compound & space group & system & functional & formation energy from the elements [eV atom⁻¹] \\
\hline
CrHfZrSe & Pmma & m/n superlattice, m = 2, n = 2 & MACE-MPA-0 (machine-learned potential) & -0.31 \\